- tetragonal barium ferroniobate (space group P4/mmm, #123), +0.8% biaxial strain in the (110) plane: CHGNet 0.3.0 (machine-learned potential) energy relative to the unstrained structure 1.083 meV/atom, direction-averaged in-plane stress σ_ip (positive for tension) 1.541 GPa